Calculated properties

clean Pt(111), reaction MoO2Cl2 → MoO2Cl* + Cl* at a full inhibitor layer of butanethiol (bound by BuSH → C4H9S* + ½ H2; 5.4 per nm²), 1.67 nm² surface unit cell, gas-phase pressure of 10 Pa by transition-state theory on optB88-vdW//r²SCAN+rVV10 (remark: not checked against measurements; from a constrained structure, not a true saddle; the product can fall back, so it assumes a further step that takes 1 s; the top may be a constrained point on the way into the layer; with estimated vibrations) => log10 of the net rate per site in s⁻¹ at 250 °C, for this reaction in the absence of competing ones -21.9, log10 of the net rate per site in s⁻¹ at 400 °C, for this reaction in the absence of competing ones -19.9, log10 of the net rate per site in s⁻¹ at 550 °C, for this reaction in the absence of competing ones -18.6
bare Cu(111), reaction C6H13S* → C6H13* + S* at a full inhibitor layer of hexanethiol (bound by HexSH → C6H13S* + ½ H2; 6.1 per nm²), 1.48 nm² cell by transition-state theory on r²SCAN+rVV10 (remark: this method missed its lab check on layers' densities and losses; the product can fall back, so it assumes a further step that takes 1 s; the products may lie far above their lowest places) => log10 of the net rate per site in s⁻¹ at 150 °C, for this reaction in the absence of competing ones -17.0, log10 of the net rate per site in s⁻¹ at 250 °C, for this reaction in the absence of competing ones -13.7, log10 of the net rate per site in s⁻¹ at 350 °C, for this reaction in the absence of competing ones -11.5, log10 of the net rate per site in s⁻¹ at 450 °C, for this reaction in the absence of competing ones -9.9
clean Ru(0001), reaction Mo(NMe2)4 → C8H23MoN4* + H* (by C-H scission; Mo(NMe2)4 = tetrakis(dimethylamido)molybdenum), 1.01 nm² surface unit cell, gas-phase pressure of 10 Pa by transition-state theory on optB88-vdW//r²SCAN+rVV10 (remark: r2SCAN+rVV10 missed its lab check on sticking probabilities; crowded by its periodic images) => log10 of the net rate per site in s⁻¹ at 150 °C, for this reaction in the absence of competing ones 4.2, log10 of the net rate per site in s⁻¹ at 250 °C, for this reaction in the absence of competing ones 4.1, log10 of the net rate per site in s⁻¹ at 350 °C, for this reaction in the absence of competing ones 4.1, log10 of the net rate per site in s⁻¹ at 450 °C, for this reaction in the absence of competing ones 4.1
clean W(110), reaction HfCp2Me2 → Hf(C5H5)2Me* + Me* (HfCp2Me2 = bis(cyclopentadienyl)dimethylhafnium) at a full inhibitor layer of acetylacetone (enol) (bound by Hacac → C5H7O2* + ½ H2; 2.7 per nm²), 1.48 nm² surface unit cell, gas-phase pressure of 10 Pa by transition-state theory on rev-vdW-DF2//r²SCAN+rVV10 (remark: not checked against measurements; a product has no bond to the surface, and might desorb; from a constrained structure, not a true saddle; other bonds change too; the inhibitors move aside, over an unknown barrier; with estimated vibrations) => log10 of the net rate per site in s⁻¹ at 150 °C, for this reaction in the absence of competing ones -26.3, log10 of the net rate per site in s⁻¹ at 250 °C, for this reaction in the absence of competing ones -22.0, log10 of the net rate per site in s⁻¹ at 350 °C, for this reaction in the absence of competing ones -19.2
amorphous SiO$_{2}$ with 4.1×10¹⁴ OH/cm², reaction O-H* + AlMe2(OiPr) → O-AlMe2* + iPrOH (AlMe2(OiPr) = isopropoxodimethylaluminium) at a full inhibitor layer of acetic acid (bound by AcOH + OH* → C2H3O2* + H2O; 3.4 per nm²), 1.45 nm² surface unit cell, gas-phase pressure of 10 Pa by transition-state theory on optB88-vdW//r²SCAN+rVV10 (remark: not checked against measurements; one patch of a glass that a learned potential made; the slab has a lower form; with estimated vibrations) => log10 of the net rate per site in s⁻¹ at 150 °C, for this reaction in the absence of competing ones 2.0, log10 of the net rate per site in s⁻¹ at 250 °C, for this reaction in the absence of competing ones 1.8, log10 of the net rate per site in s⁻¹ at 350 °C, for this reaction in the absence of competing ones 1.0
AlN(0001) with 75% of the surface Al atoms bearing NH$_{2}$ and 25% bearing NH$_{3}$, reaction N-H* + MoO2(acac)2 → N-MoO(OH)(acac)2* (MoO2(acac)2 = bis(acetylacetonato)dioxomolybdenum), 1.00 nm² surface unit cell, gas-phase pressure of 10 Pa by transition-state theory on ωB97M-V//r²SCAN+rVV10 (remark: r2SCAN+rVV10 missed its lab check on sticking probabilities; a higher saddle may lie on the way; crowded by its periodic images; other bonds change too; the polar slab has an unscreened field; the product can fall back, so it assumes a further step that takes 1 s; with estimated vibrations) => log10 of the net rate per site in s⁻¹ at 150 °C, for this reaction in the absence of competing ones -9.8, log10 of the net rate per site in s⁻¹ at 250 °C, for this reaction in the absence of competing ones -11.0, log10 of the net rate per site in s⁻¹ at 350 °C, for this reaction in the absence of competing ones -12.0, log10 of the net rate per site in s⁻¹ at 450 °C, for this reaction in the absence of competing ones -12.7
amorphous HfO$_{2}$ with 6.7×10¹⁴ OH/cm², reaction O-[C6H11]* + MoCl5 → O-MoCl4* + [C6H11]Cl at a full inhibitor layer of 3-hexyne (bound by hexyne + H* → C6H11*; 2.5 per nm²), less one molecule per cell,, 1.19 nm² surface unit cell, gas-phase pressure of 10 Pa by transition-state theory on r²SCAN+rVV10 (remark: not checked against measurements; one patch of a glass that a learned potential made; with estimated vibrations) => log10 of the net rate per site in s⁻¹ at 250 °C, for this reaction in the absence of competing ones -7.2, log10 of the net rate per site in s⁻¹ at 400 °C, for this reaction in the absence of competing ones -4.6, log10 of the net rate per site in s⁻¹ at 550 °C, for this reaction in the absence of competing ones -4.1
amorphous Al$_{2}$O$_{3}$ with 7.2×10¹⁴ OH/cm², reaction O-[C3H9Si]* + GaMe3 → O-GaMe2* + [C3H9Si]Me (GaMe3 = trimethylgallium) at a full inhibitor layer of (dimethylamino)trimethylsilane (bound by SiMe3(NMe2) + H* → SiC3H9* + C2H7N; 2.7 per nm²), less one molecule per cell,, 1.11 nm² surface unit cell, gas-phase pressure of 10 Pa by transition-state theory on optB88-vdW//r²SCAN+rVV10 (remark: not checked against measurements; an unconfirmed saddle; one patch of a glass that a learned potential made; the slab has a lower form; with estimated vibrations) => log10 of the net rate per site in s⁻¹ at 150 °C, for this reaction in the absence of competing ones -14.6, log10 of the net rate per site in s⁻¹ at 250 °C, for this reaction in the absence of competing ones -12.0, log10 of the net rate per site in s⁻¹ at 350 °C, for this reaction in the absence of competing ones -10.5
TiN(111), with a full layer of NH in the places of the next N, reaction N-H* + Hf(NMe2)4 → N-Hf(NMe2)3* + HNMe2 (Hf(NMe2)4 = tetrakis(dimethylamido)hafnium), 0.93 nm² cell, gas at 10 Pa by transition-state theory on optB88-vdW//r²SCAN+rVV10 (remark: r2SCAN+rVV10 missed its lab check on sticking probabilities; crowded by its periodic images; includes a surface proton's move) => log10 of the net rate per site in s⁻¹ at 150 °C, for this reaction in the absence of competing ones -2.3, log10 of the net rate per site in s⁻¹ at 250 °C, for this reaction in the absence of competing ones -2.8, log10 of the net rate per site in s⁻¹ at 350 °C, for this reaction in the absence of competing ones -3.1, log10 of the net rate per site in s⁻¹ at 450 °C, for this reaction in the absence of competing ones -3.4
clean Mo(110), reaction Mo(NMe2)4 → Mo(NMe2)3* + NMe2* (Mo(NMe2)4 = tetrakis(dimethylamido)molybdenum) at a full inhibitor layer of butanethiol (bound by BuSH → C4H9S* + ½ H2; 5.9 per nm²), 1.54 nm² surface unit cell, gas-phase pressure of 10 Pa by transition-state theory on rev-vdW-DF2//r²SCAN+rVV10 (remark: not checked against measurements; a surface atom is drawn up, over an unknown barrier; from a constrained structure, not a true saddle; the final products' energy is unknown; with estimated vibrations) => log10 of the net rate per site in s⁻¹ at 150 °C, for this reaction in the absence of competing ones -91.7, log10 of the net rate per site in s⁻¹ at 250 °C, for this reaction in the absence of competing ones -75.2, log10 of the net rate per site in s⁻¹ at 350 °C, for this reaction in the absence of competing ones -64.0
clean Co(0001), reaction HfCp(NMe2)3 → C11H22HfN3* + H* (by C-H scission; HfCp(NMe2)3 = (cyclopentadienyl)tris(dimethylamido)hafnium), 0.84 nm² surface unit cell, gas-phase pressure of 10 Pa by transition-state theory on rev-vdW-DF2//r²SCAN+rVV10 (remark: this method missed its lab check on sticking probabilities; assumes that the H is carried off; crowded by its periodic images) => log10 of the net rate per site in s⁻¹ at 150 °C, for this reaction in the absence of competing ones 4.1, log10 of the net rate per site in s⁻¹ at 250 °C, for this reaction in the absence of competing ones 4.1, log10 of the net rate per site in s⁻¹ at 350 °C, for this reaction in the absence of competing ones 4.0, log10 of the net rate per site in s⁻¹ at 450 °C, for this reaction in the absence of competing ones 4.0
amorphous TiO$_{2}$ with 4.1×10¹⁴ OH/cm², reaction O-H* + Hf(NMe2)4 → O-Hf(NMe2)3* + HNMe2 (Hf(NMe2)4 = tetrakis(dimethylamido)hafnium) at a full inhibitor layer of butanethiol (bound by BuSH + OH* → C4H9S* + H2O; 2.7 per nm²), less one molecule per cell,, 1.46 nm² surface unit cell, gas-phase pressure of 10 Pa by transition-state theory on r²SCAN+rVV10 (remark: not checked against measurements; from a constrained structure, not a true saddle; one patch of a glass that a learned potential made; the true top may be higher; with estimated vibrations) => log10 of the net rate per site in s⁻¹ at 150 °C, for this reaction in the absence of competing ones 4.1, log10 of the net rate per site in s⁻¹ at 250 °C, for this reaction in the absence of competing ones 4.1, log10 of the net rate per site in s⁻¹ at 350 °C, for this reaction in the absence of competing ones 4.0
a-Si$_{3}$N$_{4}$ with 4.3 NH$_{2}$/nm² and 4.3 NH/nm², reaction N-H* + MoO2Cl2 → N-MoO2Cl* + HCl at a full inhibitor layer of 1,2-ethanedithiol (bound by ethanedithiol + NH2* → C2H5S2* + NH3; 3.4 per nm²), less one molecule per cell,, 1.16 nm² surface unit cell, gas-phase pressure of 10 Pa by transition-state theory on rev-vdW-DF2//r²SCAN+rVV10 (remark: not checked against measurements; an unconfirmed saddle; its edge-sharing tetrahedra may be unusually reactive; one patch of a glass that a learned potential made; the reference layer relaxed to a lower form; the slab has a lower form; with estimated vibrations) => log10 of the net rate per site in s⁻¹ at 250 °C, for this reaction in the absence of competing ones -4.4, log10 of the net rate per site in s⁻¹ at 400 °C, for this reaction in the absence of competing ones -3.8, log10 of the net rate per site in s⁻¹ at 550 °C, for this reaction in the absence of competing ones -3.4
hydroxylated m-ZrO$_{2}$($\bar{1}$11), bridging OH coverage 4.5 nm⁻², reaction Mo(CO)6 → MoC6O6* (in which its C bonds to the surface's O), 1.33 nm² surface unit cell, gas-phase pressure of 10 Pa by transition-state theory on r²SCAN+rVV10 (remark: this method missed its lab check on sticking probabilities; the product can fall back, so it assumes a further step that takes 1 s; with estimated vibrations) => log10 of the net rate per site in s⁻¹ at 150 °C, for this reaction in the absence of competing ones -6.3, log10 of the net rate per site in s⁻¹ at 250 °C, for this reaction in the absence of competing ones -7.7, log10 of the net rate per site in s⁻¹ at 350 °C, for this reaction in the absence of competing ones -8.6, log10 of the net rate per site in s⁻¹ at 450 °C, for this reaction in the absence of competing ones -9.3
amorphous Si$_{2}$N$_{2}$O surface terminated with 1.7 NH$_{2}$, 3.4 OH and 3.4 NH groups per nm², reaction N-H* + Si2H6 → N-SiH2(SiH3)* + H2, 1.18 nm² surface unit cell, gas-phase pressure of 10 Pa by transition-state theory on optB88-vdW//r²SCAN+rVV10 (remark: r2SCAN+rVV10 missed its lab check on sticking probabilities; its edge-sharing tetrahedra may be unusually reactive; one patch of a glass that a learned potential made; the slab has a lower form; with estimated vibrations) => log10 of the net rate per site in s⁻¹ at 150 °C, for this reaction in the absence of competing ones -12.5, log10 of the net rate per site in s⁻¹ at 250 °C, for this reaction in the absence of competing ones -10.2, log10 of the net rate per site in s⁻¹ at 350 °C, for this reaction in the absence of competing ones -8.6, log10 of the net rate per site in s⁻¹ at 450 °C, for this reaction in the absence of competing ones -7.5
Si(100)-2×1:H, with a single H on every dimer atom, reaction RuCpEt(CO)2 → Ru(C5H5)Et(CO)* + CO (RuCpEt(CO)2 = dicarbonyl(cyclopentadienyl)(ethyl)ruthenium), 1.18 nm² surface unit cell, gas-phase pressure of 10 Pa by transition-state theory on rev-vdW-DF2//r²SCAN+rVV10 (remark: this method missed its lab check on sticking probabilities; a lower path may exist; with estimated vibrations) => log10 of the net rate per site in s⁻¹ at 150 °C, for this reaction in the absence of competing ones -21.6, log10 of the net rate per site in s⁻¹ at 250 °C, for this reaction in the absence of competing ones -17.6, log10 of the net rate per site in s⁻¹ at 350 °C, for this reaction in the absence of competing ones -14.8, log10 of the net rate per site in s⁻¹ at 450 °C, for this reaction in the absence of competing ones -12.8